Relaxed structures from a DFT study of interstitial O at the threading mixed (a+c) dislocation in AlN (P63mc)

They can include metastable forms and reference structures, such as a clean host or a free molecule. Learned potentials proposed many of the starting structures, and made any amorphous part.

The defect in the dipole's cell (Al336N336O, charge +1, net moment 1 μB), relaxed in r2SCAN:
673
Lattice="18.421 -18.8895 1.8583 18.7425 18.8895 -2.6399 0 0 9.9566" pbc="T T T"
N 22.888 11.657 -1.557
N 16.698 11.757 -1.473
Al 27.492 7.212 -1.422
N 19.824 11.703 -1.434
N 15.283 14.534 -1.36
Al 25.937 9.847 -1.28
N 18.457 14.428 -1.251
N 21.55 14.378 -1.288
Al 26.051 4.584 -1.06
Al 24.426 7.21 -1.092
Al 13.497 9.951 -1.143
Al 15.107 7.209 -0.998
Al 22.869 9.874 -1.011
Al 24.459 12.517 -1.03
N 20.385 17.098 -0.977
N 17.296 17.168 -0.963
Al 23.02 4.524 -0.851
Al 18.251 7.219 -0.888
Al 21.357 7.206 -0.918
Al 16.649 9.929 -0.943
Al 19.78 9.899 -0.899
Al 15.132 12.669 -0.933
Al 27.859 2.017 -0.802
Al 16.826 4.517 -0.799
Al 19.945 4.522 -0.773
Al 18.295 12.605 -0.799
Al 21.402 12.57 -0.831
Al 31.393 1.258 -0.725
Al 24.818 1.854 -0.686
Al 34.519 0.967 -0.6
Al 18.669 1.819 -0.58
Al 21.748 1.821 -0.606
Al 16.951 15.341 -0.601
Al 20.066 15.283 -0.581
Al 29.565 -0.507 -0.528
Al 23.575 -0.88 -0.379
Al 26.642 -0.801 -0.387
N 31.815 4.606 -0.357
Al 18.909 18.008 -0.267
Al 25.452 -3.564 -0.099
Al 9.443 0.449 -0.074
Al 33.407 3.714 -0.116
N 30.388 -4.264 0.007
N 7.104 4.419 -0.012
Al 28.639 -3.459 0.129
Al 6.558 0.776 0.054
Al 3.507 0.865 0.064
Al 27.19 -6.24 0.199
Al 13.178 -3.691 0.229
N 8.841 7.109 0.31
Al 5.441 3.539 0.39
N 29.056 4.525 0.378
N 10.38 4.276 0.483
N 27.451 7.213 0.455
N 10.41 9.93 0.469
Al 30.357 -6.12 0.562
N 8.715 -4.676 0.623
Al 8.628 3.435 0.604
N 25.902 9.866 0.604
Al 11.766 -6.384 0.701
Al 7.203 6.212 0.706
N 11.966 7.126 0.659
N 7.17 -7.285 0.782
Al 30.629 3.663 0.773
N 26.035 4.558 0.819
N 24.41 7.208 0.796
N 13.52 9.957 0.773
Al 29.032 6.346 0.856
N 15.122 7.2 0.915
N 22.847 9.887 0.881
N 24.411 12.553 0.857
Al 10.257 -9.034 0.968
Al 10.271 -3.886 0.99
N 32.636 -1.542 0.958
N 13.675 4.415 0.965
N 23.029 4.51 1.042
Al 10.366 6.129 1.048
N 18.261 7.214 1.015
N 21.357 7.203 0.977
Al 27.476 8.985 1.024
N 16.658 9.934 0.964
N 19.773 9.908 1
N 15.149 12.688 0.975
Al 32.213 -3.396 1.118
N 27.864 1.927 1.091
N 16.847 4.498 1.109
N 19.962 4.509 1.127
N 18.281 12.624 1.103
N 21.369 12.596 1.065
Al 8.743 -6.424 1.193
N 5.816 -4.58 1.157
N 31.262 1.655 1.201
N 24.833 1.827 1.214
Al 11.938 8.979 1.205
N 34.481 1.043 1.304
N 12.5 1.611 1.327
N 15.602 1.762 1.313
N 18.692 1.801 1.322
N 21.77 1.804 1.294
Al 27.585 3.727 1.349
Al 25.977 6.347 1.297
N 20.012 15.317 1.32
N 16.907 15.361 1.301
N 29.571 -0.569 1.36
Al 13.554 6.261 1.421
Al 24.404 8.985 1.36
Al 13.518 11.788 1.371
N 7.793 -1.975 1.492
N 20.522 -0.91 1.534
N 23.603 -0.899 1.523
N 26.666 -0.839 1.516
Al 12.159 3.439 1.54
Al 22.917 6.31 1.535
Al 15.073 9.027 1.463
Al 21.326 8.992 1.546
Al 22.907 11.651 1.531
N 4.723 -1.84 1.6
N 11.32 -1.337 1.629
N 14.352 -1 1.632
N 17.438 -0.922 1.568
Al 34.278 -0.794 1.647
Al 24.589 3.637 1.63
Al 16.707 6.317 1.597
Al 19.829 6.315 1.63
Al 18.215 9.017 1.579
Al 16.688 11.732 1.595
Al 19.824 11.688 1.645
N 18.857 18.048 1.631
N 22.332 -14.385 1.715
N 19.213 -14.341 1.734
Al 7.381 -3.756 1.719
N 22.347 -3.62 1.74
Al 15.315 3.582 1.717
Al 21.53 3.614 1.747
Al 15.262 14.463 1.699
N 19.245 -3.62 1.756
N 25.48 -3.592 1.81
Al 31.321 -0.491 1.779
N 9.415 0.48 1.788
Al 29.429 1.238 1.789
Al 18.439 3.614 1.774
N 33.344 3.821 1.778
Al 18.441 14.389 1.821
Al 21.539 14.352 1.795
N 16.158 -14.275 1.896
N 20.937 -11.686 1.876
N 24.086 -11.731 1.936
N 22.553 -9.018 1.94
N 20.942 -6.32 1.88
N 24.069 -6.319 1.924
N 16.175 -3.642 1.862
N 6.566 0.815 1.943
Al 23.338 0.917 1.934
Al 26.396 0.984 1.871
Al 18.859 -17.985 1.955
N 17.836 -11.649 1.972
N 19.431 -8.995 1.96
N 17.842 -6.317 1.961
Al 4.39 -3.649 1.973
N 28.658 -3.467 2.031
Al 14.125 0.83 2.008
N 3.521 0.893 1.961
Al 17.189 0.894 1.99
Al 20.265 0.904 1.973
N 16.337 -8.994 2.127
N 25.699 -9.019 2.066
N 27.22 -6.253 2.11
N 13.152 -3.767 2.096
Al 33.043 2.039 2.068
Al 17.294 17.102 2.12
Al 20.368 17.064 2.1
Al 20.744 -15.295 2.218
N 14.755 -11.636 2.238
N 14.776 -6.352 2.18
Al 19.014 -1.808 2.209
Al 22.096 -1.804 2.187
Al 25.183 -1.769 2.203
Al 28.27 -1.647 2.22
Al 11.175 0.517 2.174
Al 17.674 -15.258 2.304
Al 15.946 -1.83 2.281
Al 9.487 -1.492 2.328
Al 6.345 -1.022 2.275
Al 3.245 -0.928 2.334
N 5.461 3.574 2.297
Al 22.482 -12.614 2.429
N 13.262 -8.989 2.439
Al 20.815 -4.51 2.381
Al 23.934 -4.499 2.409
Al 12.9 -1.976 2.391
Al 19.38 -12.579 2.454
Al 20.987 -9.901 2.515
Al 19.406 -7.202 2.526
Al 22.509 -7.211 2.501
N 30.408 -6.121 2.484
Al 17.74 -4.513 2.452
N 8.642 3.438 2.494
O 30.449 3.972 2.523
Al 16.321 -12.535 2.64
Al 17.902 -9.881 2.617
Al 24.11 -9.926 2.562
Al 25.649 -7.192 2.611
N 11.714 -6.354 2.579
Al 14.718 -4.56 2.649
Al 27.109 -4.413 2.564
Al 8.199 1.593 2.649
N 7.23 6.23 2.615
N 11.722 -11.624 2.654
Al 16.343 -7.212 2.688
Al 5.123 1.743 2.656
Al 2.048 1.802 2.663
N 28.952 6.394 2.734
Al 27.25 -9.94 2.759
N 10.206 -9.012 2.847
N 10.144 -3.67 2.761
Al 32.027 4.71 2.843
Al 14.834 -9.871 2.868
Al 28.799 -7.114 2.876
N 27.421 8.985 2.91
Al 13.279 -12.531 3
Al 13.295 -7.22 3.002
N 32.157 -3.401 2.996
N 10.421 6.131 2.97
N 8.688 -6.372 3.071
Al 11.703 -4.563 3.095
Al 30.424 -4.3 3.09
Al 7.109 4.378 3.051
N 11.973 8.97 3.122
N 27.509 3.698 3.213
N 25.925 6.324 3.186
N 24.366 8.971 3.249
Al 11.787 -9.872 3.253
N 13.581 6.247 3.332
N 13.542 11.8 3.288
Al 10.262 -7.259 3.44
N 12.141 3.449 3.433
Al 29.012 4.71 3.438
N 22.88 6.285 3.43
Al 8.812 7.095 3.37
N 15.09 9.026 3.374
N 21.307 8.986 3.442
N 22.888 11.658 3.421
N 34.234 -0.765 3.532
N 24.537 3.598 3.524
N 16.704 6.304 3.502
N 19.807 6.297 3.53
N 18.214 9.016 3.483
Al 10.382 9.919 3.532
N 16.702 11.748 3.504
N 19.825 11.7 3.544
N 7.28 -3.672 3.585
N 31.317 -0.418 3.643
N 15.294 3.562 3.624
N 21.488 3.581 3.647
Al 10.422 4.3 3.567
Al 27.478 7.256 3.567
N 15.297 14.503 3.612
Al 8.834 -4.633 3.741
N 29.293 1.375 3.702
N 18.407 3.589 3.678
Al 11.948 7.131 3.72
Al 25.932 9.859 3.698
N 18.461 14.419 3.726
N 21.551 14.377 3.69
N 23.284 0.875 3.835
N 26.339 0.951 3.768
Al 13.497 9.947 3.835
N 18.862 -17.95 3.853
Al 7.22 -7.268 3.877
N 4.321 -3.605 3.865
N 14.098 0.795 3.903
N 17.154 0.86 3.889
N 20.221 0.869 3.874
N 33.203 2.06 3.94
Al 26.04 4.603 3.923
Al 24.421 7.218 3.888
Al 24.457 12.521 3.948
Al 32.623 -1.653 3.982
N 11.156 0.547 4.049
Al 13.651 4.455 4.026
Al 15.106 7.208 3.98
Al 16.65 9.924 4.035
Al 22.867 9.876 3.968
Al 15.138 12.655 4.046
N 17.303 17.143 4.019
N 20.388 17.094 4.001
N 20.753 -15.268 4.12
N 18.975 -1.841 4.108
N 22.061 -1.838 4.088
N 25.161 -1.801 4.103
N 28.27 -1.637 4.102
Al 23.015 4.527 4.13
Al 18.251 7.218 4.09
Al 21.356 7.206 4.06
Al 19.78 9.898 4.08
Al 21.401 12.57 4.147
N 17.662 -15.223 4.198
N 15.906 -1.869 4.177
N 9.43 -1.388 4.231
N 6.285 -0.968 4.178
N 3.187 -0.882 4.234
Al 27.689 2.097 4.223
Al 16.825 4.517 4.18
Al 19.943 4.522 4.206
Al 18.297 12.6 4.179
N 22.493 -12.592 4.331
Al 5.832 -4.604 4.254
N 17.701 -4.539 4.346
N 20.788 -4.532 4.281
N 23.924 -4.517 4.316
N 12.882 -2.029 4.269
Al 24.773 1.857 4.307
N 19.376 -12.56 4.35
N 20.983 -9.893 4.415
N 19.384 -7.21 4.422
N 22.503 -7.216 4.405
Al 34.636 0.974 4.353
Al 12.501 1.674 4.398
Al 15.584 1.792 4.388
Al 18.665 1.819 4.399
Al 21.735 1.821 4.376
N 30.259 2.131 4.381
Al 16.952 15.325 4.379
Al 20.065 15.281 4.398
N 16.302 -12.509 4.527
N 17.882 -9.873 4.51
N 24.122 -9.919 4.47
N 25.664 -7.197 4.525
N 14.659 -4.592 4.532
N 27.122 -4.428 4.481
Al 29.588 -0.454 4.487
N 8.149 1.657 4.539
Al 17.398 -17.032 4.586
N 16.305 -7.219 4.577
Al 7.742 -2.05 4.591
Al 17.42 -0.898 4.645
Al 20.497 -0.893 4.611
Al 23.575 -0.881 4.599
Al 26.641 -0.794 4.596
Al 31.804 1.135 4.579
N 2.02 1.847 4.56
N 5.085 1.791 4.555
N 27.279 -9.947 4.676
Al 4.697 -1.874 4.677
Al 11.293 -1.217 4.723
Al 14.339 -0.957 4.708
N 31.893 4.653 4.674
Al 18.908 18.006 4.707
Al 19.255 -14.369 4.815
Al 22.356 -14.414 4.789
N 14.804 -9.855 4.755
N 28.835 -7.125 4.794
Al 19.231 -3.601 4.834
Al 22.324 -3.603 4.814
N 13.25 -12.466 4.888
N 13.24 -7.237 4.886
Al 16.174 -3.613 4.946
Al 25.452 -3.563 4.883
Al 9.445 0.448 4.904
Al 33.454 3.71 4.915
Al 16.218 -14.3 4.982
Al 20.954 -11.697 4.954
Al 24.083 -11.743 5.005
Al 19.445 -8.99 5.042
Al 22.549 -9.015 5.015
Al 17.851 -6.299 5.044
Al 20.934 -6.306 4.958
Al 24.05 -6.304 4.998
N 11.619 -4.637 4.964
N 30.386 -4.279 4.978
Al 6.564 0.775 5.032
Al 3.521 0.864 5.043
N 7.107 4.42 4.966
Al 17.877 -11.656 5.06
N 11.74 -9.867 5.134
Al 25.68 -9.02 5.134
Al 28.652 -3.458 5.118
Al 16.374 -8.977 5.215
Al 27.193 -6.237 5.179
Al 13.18 -3.688 5.206
Al 14.831 -11.611 5.328
N 10.203 -7.279 5.319
Al 14.801 -6.324 5.273
N 28.934 4.709 5.27
N 8.842 7.111 5.288
Al 5.446 3.539 5.369
N 27.435 7.262 5.45
N 10.41 9.933 5.448
Al 13.313 -8.98 5.533
Al 30.357 -6.126 5.543
Al 30.449 3.756 5.487
N 10.381 4.276 5.462
N 8.715 -4.669 5.602
Al 8.63 3.436 5.583
N 11.967 7.127 5.638
N 25.892 9.882 5.584
Al 11.767 -6.375 5.678
Al 7.204 6.213 5.684
Al 11.782 -11.6 5.751
N 7.168 -7.277 5.758
N 26.042 4.561 5.803
N 24.404 7.213 5.773
N 13.52 9.957 5.752
N 24.407 12.559 5.836
Al 10.252 -9.015 5.943
N 32.618 -1.605 5.88
N 13.675 4.415 5.944
Al 29.015 6.42 5.874
N 15.122 7.2 5.893
N 16.659 9.932 5.943
N 22.844 9.89 5.86
Al 10.271 -3.877 5.968
N 23.032 4.51 6.021
Al 10.367 6.13 6.027
N 18.262 7.213 5.994
N 21.356 7.203 5.956
Al 27.467 9.017 6.014
N 19.773 9.908 5.979
N 21.367 12.598 6.043
N 15.153 12.682 5.956
N 5.816 -4.578 6.135
Al 32.229 -3.426 6.078
N 27.924 1.982 6.081
N 16.848 4.498 6.087
N 19.964 4.508 6.106
N 18.281 12.624 6.082
Al 8.741 -6.416 6.171
N 24.85 1.828 6.2
Al 11.938 8.98 6.183
N 29.569 -0.464 6.337
N 34.598 1.007 6.255
N 12.501 1.611 6.306
N 15.603 1.762 6.292
N 18.694 1.801 6.301
N 21.776 1.803 6.275
Al 25.972 6.356 6.275
Al 24.401 8.989 6.34
Al 13.518 11.79 6.35
N 20.011 15.319 6.299
N 16.906 15.359 6.284
N 31.644 1.203 6.422
Al 27.624 3.783 6.376
Al 13.554 6.261 6.4
Al 15.073 9.027 6.442
N 17.413 -16.987 6.473
N 7.793 -1.972 6.471
N 17.439 -0.922 6.546
N 20.523 -0.91 6.512
N 23.603 -0.899 6.498
N 26.663 -0.823 6.483
Al 12.159 3.439 6.519
Al 22.917 6.31 6.515
Al 21.325 8.992 6.525
Al 22.905 11.653 6.51
N 4.724 -1.839 6.578
N 11.32 -1.338 6.607
N 14.352 -1 6.611
Al 34.264 -0.814 6.587
Al 24.598 3.638 6.611
Al 16.708 6.317 6.575
Al 19.829 6.314 6.609
Al 18.215 9.017 6.558
Al 16.69 11.731 6.574
Al 19.824 11.689 6.624
N 18.852 18.05 6.605
N 22.338 -14.384 6.692
N 19.227 -14.336 6.71
Al 7.379 -3.753 6.699
N 19.246 -3.619 6.735
N 22.348 -3.619 6.719
Al 15.316 3.582 6.696
Al 21.534 3.613 6.727
Al 15.262 14.46 6.676
N 16.176 -3.641 6.84
N 25.482 -3.583 6.79
Al 31.311 -0.582 6.826
N 9.417 0.481 6.766
Al 26.464 1.011 6.846
Al 18.44 3.614 6.753
N 33.419 3.747 6.778
Al 18.44 14.391 6.801
Al 21.538 14.355 6.773
Al 18.899 -17.985 6.933
N 16.174 -14.27 6.866
N 20.94 -11.684 6.855
N 24.088 -11.729 6.914
N 19.434 -8.994 6.939
N 22.555 -9.016 6.919
N 17.843 -6.315 6.939
N 20.943 -6.319 6.859
N 24.071 -6.316 6.903
N 6.569 0.815 6.921
N 3.532 0.892 6.941
Al 23.353 0.917 6.916
Al 29.678 1.527 6.911
N 17.841 -11.647 6.951
N 25.701 -9.016 7.044
Al 4.389 -3.648 6.952
N 28.669 -3.436 7.005
Al 14.126 0.83 6.986
Al 17.19 0.894 6.968
Al 20.269 0.904 6.953
N 16.341 -8.99 7.106
N 27.224 -6.242 7.088
N 13.154 -3.766 7.074
Al 33.183 1.961 7.087
Al 17.285 17.116 7.085
Al 20.363 17.068 7.077
Al 20.754 -15.294 7.196
N 14.763 -11.623 7.216
N 14.779 -6.349 7.158
Al 19.015 -1.807 7.188
Al 22.097 -1.802 7.165
Al 25.19 -1.756 7.179
Al 28.288 -1.588 7.171
Al 11.176 0.518 7.153
Al 17.695 -15.252 7.282
Al 15.946 -1.83 7.259
Al 9.486 -1.488 7.306
Al 6.345 -1.02 7.253
Al 3.245 -0.928 7.311
N 5.465 3.574 7.276
N 30.37 3.564 7.317
Al 19.385 -12.577 7.433
Al 22.485 -12.613 7.407
N 13.269 -8.981 7.418
Al 17.741 -4.512 7.431
Al 20.816 -4.509 7.359
Al 23.937 -4.494 7.387
Al 12.9 -1.975 7.369
Al 20.989 -9.9 7.494
Al 24.112 -9.924 7.541
Al 19.408 -7.201 7.504
Al 22.511 -7.209 7.479
N 30.409 -6.116 7.466
Al 27.119 -4.394 7.539
N 8.645 3.439 7.474
Al 16.325 -12.533 7.617
N 11.726 -11.602 7.631
Al 17.904 -9.879 7.596
Al 25.653 -7.186 7.588
N 11.717 -6.351 7.557
Al 14.719 -4.558 7.627
Al 8.2 1.593 7.628
Al 5.126 1.743 7.636
Al 2.059 1.801 7.644
N 7.231 6.231 7.594
Al 27.251 -9.938 7.738
Al 16.344 -7.21 7.668
N 10.145 -3.668 7.741
Al 31.908 4.518 7.698
N 10.205 -9.001 7.825
N 28.972 6.301 7.76
Al 14.838 -9.866 7.852
Al 28.801 -7.108 7.855
N 10.421 6.131 7.949
N 27.428 8.962 7.896
Al 13.285 -12.502 8.011
Al 13.297 -7.215 7.981
N 32.172 -3.422 7.964
Al 7.11 4.379 8.03
N 8.687 -6.367 8.05
Al 11.704 -4.561 8.073
Al 30.438 -4.288 8.071
N 11.974 8.971 8.1
Al 11.789 -9.857 8.232
N 27.526 3.676 8.246
N 25.923 6.31 8.158
N 24.367 8.966 8.228
N 13.582 6.248 8.31
Al 8.813 7.095 8.348
N 13.542 11.805 8.266
Al 10.263 -7.251 8.419
N 12.141 3.449 8.411
Al 29.14 4.543 8.437
N 22.881 6.283 8.409
N 15.09 9.028 8.352
N 21.307 8.986 8.421
N 34.215 -0.767 8.487
N 24.54 3.594 8.502
Al 10.422 4.3 8.545
N 16.704 6.305 8.481
N 19.807 6.298 8.509
N 18.213 9.019 8.461
Al 10.382 9.92 8.51
N 7.279 -3.669 8.565
N 15.295 3.561 8.602
N 21.491 3.581 8.626
Al 8.834 -4.629 8.719
N 31.276 -0.572 8.693
N 26.401 0.949 8.747
N 18.409 3.588 8.656
Al 11.948 7.132 8.698
N 18.897 -17.956 8.833
N 4.319 -3.601 8.844
N 23.307 0.877 8.815
N 29.522 1.319 8.797
Al 7.215 -7.257 8.857
N 14.099 0.794 8.882
N 17.155 0.86 8.867
N 20.228 0.869 8.853
Al 32.65 -1.662 8.998
N 11.155 0.548 9.028
N 33.058 2.028 8.953
Al 13.652 4.455 9.004
N 20.764 -15.269 9.099
N 18.975 -1.842 9.087
N 22.061 -1.836 9.067
N 25.156 -1.799 9.083
N 28.238 -1.673 9.078
N 17.687 -15.231 9.179
Al 5.83 -4.6 9.233
N 12.88 -2.032 9.249
N 15.905 -1.871 9.156
N 9.428 -1.386 9.209
N 6.283 -0.966 9.156
N 3.183 -0.88 9.212
N 19.379 -12.561 9.33
N 22.494 -12.591 9.31
N 17.698 -4.543 9.325
N 20.788 -4.532 9.259
N 23.923 -4.517 9.294
N 20.982 -9.893 9.394
N 24.122 -9.919 9.448
N 19.382 -7.212 9.401
N 22.503 -7.216 9.383
Al 12.502 1.674 9.376
Al 15.585 1.791 9.366
N 16.303 -12.523 9.504
N 17.88 -9.877 9.488
N 25.663 -7.199 9.502
N 14.657 -4.598 9.512
N 27.119 -4.436 9.456
N 8.146 1.657 9.518
N 1.995 1.844 9.542
N 5.076 1.791 9.535
Al 17.431 -17.045 9.571
N 16.3 -7.229 9.557
Al 7.74 -2.047 9.57
Al 17.419 -0.899 9.624
Al 20.497 -0.893 9.589
N 14.795 -9.889 9.739
N 27.279 -9.946 9.654
Al 4.694 -1.871 9.656
Al 11.291 -1.218 9.702
Al 14.338 -0.959 9.686
Al 19.264 -14.37 9.794
Al 22.36 -14.413 9.768
N 28.835 -7.123 9.773
Al 19.23 -3.603 9.813
Al 22.324 -3.603 9.792
N 13.237 -12.559 9.884
Al 20.955 -11.697 9.933
N 13.238 -7.252 9.866
Al 20.933 -6.307 9.936
N 11.62 -4.645 9.942
Al 16.172 -3.616 9.925
Al 16.231 -14.313 9.968
Al 17.874 -11.662 10.037
Al 24.083 -11.743 9.983
Al 19.443 -8.992 10.02
Al 22.548 -9.015 9.993
Al 17.847 -6.304 10.022
Al 24.05 -6.304 9.975
N 11.739 -9.905 10.115
Al 25.679 -9.02 10.111
Al 16.365 -8.992 10.194
Al 14.81 -11.662 10.309
N 10.205 -7.294 10.299
Al 14.798 -6.332 10.253
Al 13.308 -9.001 10.512
Al 11.789 -11.652 10.736
N 17.341 -17.002 11.471
